magnesium-doped tetragonal Hf$_{0.5}$Zr$_{0.5}$O$_2$ (space group P42/nmc) with Mg on 9.38% of its cation sites and compensating vacancies on 4.69% of its O sites, zero stress, one Zr$_{15}$Hf$_{14}$Mg$_3$O$_{61}$ special quasirandom structure (SQS) by r2SCAN+rVV10 -> effective coordination number around Mg 5.6, average first-shell bond length of Mg 2.123 Å, effective coordination number around Hf 6.7, average first-shell bond length of Hf 2.129 Å, effective coordination number around Zr 6.8, average first-shell bond length of Zr 2.157 Å
the aqueous equilibrium [Ni(H2O)6]²⁺ + C6H12NO4⁻ ⇌ [Ni(C6H12NO4)(H2O)2]⁺ + 4 H2O, ligand, in any protonation state: bicinate by ωB97M-V/SMD//B3LYP-D4 with 12 explicit outer waters (remark: this method missed its lab check; the method's mean absolute error on like measurements is 1.8 log units) -> lg K for complex formation at 25 °C 11.1, Δ$_r$G° at 25 °C -63.2 kJ mol⁻¹
CuAgO$_2$ [No. 12], r²SCAN geometry, b < c < a setting by r²SCAN (remark: its Fermi surface is small, so slight doping could change this greatly; it has a gap, or nearly one, in some functional, so may be no metal; the lattice has imaginary phonons at 295 K in one or more functionals) -> average Fermi velocity 1.49 ×10⁵ m/s
surface reaction WBr5(ads) + H(ads) → WBr4(ads) + HBr(ads) on W(110) by optB88-vdW//rev-vdW-DF2 (remark: this method puts whole depositions too far uphill) -> surface reaction energy ΔE, each adsorbate in its own cell 1.34 eV
gas-phase reaction ZnCl(NHMe) → ZnCl + NHMe by CCSD(T)//PBE0-D3(BJ) (remark: not checked against measurements) -> bond dissociation enthalpy, ΔH_298 320.7 kJ mol⁻¹
reaction SiCl* → Cl* + Si* on Si-terminated hexagonal MoSi2(10-11) by r2SCAN+rVV10//rev-vdW-DF2 (remark: not checked against measurements) -> surface reaction energy ΔE, each adsorbate in its own cell -0.31 eV
bare monoclinic HfO2(001), ordered monolayer of the phosphonic acid C12H27O3P (R-PO(OH)2 → RPO3H* + H*, R = dodecyl, H* on a surface anion), 3.79 molecules per nm², 1 per cell by BEEF-vdW on rev-vdW-DF2 geometries (remark: this kind of calculation missed its lab check; such changes were mostly too negative; includes a rearrangement of the surface) -> WF shift vs. uncoated substrate (flat-band vacuum-level step) -1.50 eV
In-Zn-O in the amorphous phase (In:Zn at. ratio 1:2), O vacancy (charge +1; the missing O was bonded to 4 Zn; nearest metals Zn at 1.9 Å, Zn at 1.9 Å, Zn at 2.0 Å, Zn at 2.4 Å and Zn at 3.4 Å) by r²SCAN (remark: not checked against measurements; a learned potential made the glass; it may ionize in a larger cell; this form is never the stable one in HSE06) -> rms EPR linewidth ΔB$_{rms}$ (whole pattern, In, Ga and H hyperfine structure) 19.2 mT, root-mean-square width of the entire electron spin resonance spectrum arising from indium, gallium and hydrogen hyperfine interactions (neglecting the nucleus that broadens it most) 17.3 mT, spin-density participation ratio normalised to a cell of about 160 atoms 0.118
the reaction SiHCH2CHCH2* → CH2CHCH2* + SiH* on Si-terminated NiSi2(111) by r2SCAN+rVV10//rev-vdW-DF2 (remark: the same calculation in rev-vdW-DF2 missed its lab check; no saddle, as the path falls straight to the products) -> E$_{max}$(proposed path) − E(adsorbed reactant) 0.70 eV
Pca2₁ HfO$_2$ with 6.25% Lu on cation sites, compensated by vacancies on 1.56% of O sites, unstressed, one Hf$_{30}$Lu$_2$O$_{63}$ SQS, uniform polarization inversion, SA-type oxygen displacement across the cation planes, Pbcm structure on the path by HSE06 on r2SCAN+rVV10 geometries (remark: not checked against measurements) -> ferroelectric switching barrier 197.8 meV per formula unit
titanium–silver neutral-atom pair in isolation, lowest state found, E(AB) − E(A) − E(B) by scalar-relativistic MP2 (remark: not checked against measurements) -> interatomic potential energy U(r) at r = 0.7 Å 558.2 eV, interatomic potential energy U(r) at r = 0.8 Å 325.3 eV, interatomic potential energy U(r) at r = 0.9 Å 198.0 eV, interatomic potential energy U(r) at r = 1 Å 124.4 eV, interatomic potential energy U(r) at r = 1.1 Å 79.47 eV, interatomic potential energy U(r) at r = 1.2 Å 51.02 eV
β-Si$_3$N$_4$, silicon-on-nitrogen antisite defect, ground-state structure at each charge state q by HSE (remark: not checked against measurements) -> ΔE$_f$ (q = -1, E$_F$ = E$_{VBM}$) at a hydrostatic volume change ΔV/V$_0$ = -1.5% 278 meV, ΔE$_f$ (q = -1, E$_F$ = E$_{VBM}$) at a hydrostatic volume change ΔV/V$_0$ = +1.5% -288 meV, change in defect formation energy at -2% biaxial strain in the (001) plane for charge state -1, with the Fermi level at the VBM 453 meV, change in defect formation energy at +2% biaxial strain in the (001) plane for charge state -1, with the Fermi level at the VBM -524 meV, change in defect formation energy at -1% strain under uniaxial stress along [100] for charge state -1, most favorable orientation, Fermi level at the VBM -113 meV, change in defect formation energy at +1% strain under uniaxial stress along [100] for charge state -1, most favorable orientation, Fermi level at the VBM -219 meV
gaseous Rh(C5Me5)(CO), name: carbonyl(pentamethylcyclopentadienyl)rhodium by binary-encounter-Bethe (BEB) theory on Hartree-Fock orbitals with an ωB97M-V threshold (remark: not checked against measurements; Hartree-Fock's electronic state may differ from DFT's; a ground state's spin is unsure) -> Maxwellian electron-impact ionization rate coefficient at T$_e$ = 2 eV 1.9e-15 m³/s, Maxwellian electron-impact ionization rate coefficient at T$_e$ = 3 eV 9.5e-15 m³/s, Maxwellian electron-impact ionization rate coefficient at T$_e$ = 5 eV 4.8e-14 m³/s, Maxwellian electron-impact ionization rate coefficient at T$_e$ = 10 eV 2.2e-13 m³/s
amorphous 2:1:1 indium-gallium-zinc oxide, In atom (bonded to 5 O at 2.11 to 2.22 Å), quenched, defect-free, sample ID 5 by LAK on r2SCAN geometries (remark: such values missed their lab check, which had only other elements; a learned potential made the glass) -> ¹¹⁵In quadrupole coupling C_Q (eQV_zz/h) -154 MHz
one Mo atom on free-standing monolayer 1H-MoTe2 with O in place of one Te of the upper face by rev-vdW-DF2 on r2SCAN+rVV10 geometries (remark: the same calculation in r2SCAN+rVV10 missed its lab check) -> depth of the deepest binding site below the free-atom energy (positive if bound) 4.61 eV, transition-state energy relative to the isolated atom, for passage through the sheet -0.65 eV, energy at the most stable site relative to an adatom on the pristine sheet -3.43 eV, energy change from an adatom on the pristine sheet to the transition state for crossing the sheet 0.53 eV
Zr–O bond cleavage in Zr(OH)$_2$F-OZr(OH)$_3$ (a cluster model of ZrO$_2$) by HCl in aqueous solution, route starting with metal binding of the new group, in 1 M pre-associated etchant with 3 extra explicit solvent waters by PBE0-D3(BJ)/SMD//B3LYP-D4 (remark: this method missed its lab check; the change with temperature is unreliable; the metal has fewer neighbors than in many solids, so may react far more easily than its film; the metal may hold too few waters; ωB97M-V's barriers on metals are below measured ones; forms with a further bridge, which can be much lower, were left out) -> log₁₀(k$_{TST}$/s⁻¹) per bond (80 °C, [preassociated etchant] = 1 M) 5.9